Simulation summary

Co at the coincidence interface of Ru(0001) with N-terminated TiN(111) (one solute atom per 1.01 nm², matched at 16:13 surface cells, rotated by 13.9°, TiN strained by 0.3% and 0.3%) was studied in RPBE (remark: the same calculation in r2SCAN missed its lab check; an idealized interface, with no sites tried inside the TiN), where its ΔW_sep per solute atom (Rice-Wang), solute on the Ru fracture surface, negative for embrittlement equals 0.10 eV.

P substituting for Al at the Σ5 (310)[001] symmetric tilt grain boundary in θ-CuAl2 (one solute atom per 0.91 nm²) was studied in PBEsol (remark: not checked against measurements), where its Rice-Wang strengthening energy per solute atom (positive = strengthening, negative = embrittling), solute left at its as-cleaved site equals -0.20 eV.